Nb5B6 in Cmmm, dilute C solute by DFT (r2SCAN) -> heat of solution of C on B's site 1.05 eV, heat of solution of C on B's site at saturation 1.48 eV, change of volume by one atom of C on B's site -2.0 Å³